We ran PET-OMAD-S (machine-learned potential) on cubic SnRhTiLi in F4̄3m and found that its ΔH_f is -0.7 eV atom⁻¹.